{"formula": "GaF3(01-12) at its fivefold site", "case": "ligand transfer F* + HCOOH → HCOO* + HF, which hands HCOO to a top Ga atom (originally bonded to 5 F), 2.01 nm² cell", "xc": "r2SCAN+rVV10", "O-Ga distance at the transition state (a bond that the reaction forms) [Å]": 1.90, "H-F distance at the transition state (a bond that the reaction forms) [Å]": 1.01, "H-O distance at the transition state (a bond that the reaction breaks) [Å]": 1.38, "F-Ga distance at the transition state (a bond that the reaction breaks) [Å]": 2.12, "lower bound on the transition state's imaginary frequency [cm-1]": 167}